Simulation summary

WMoS2Se2 (Pm), -3% biaxial strain in the (001) plane by r2SCAN (remark: doubtful) => electron band mass 0.49 mₑ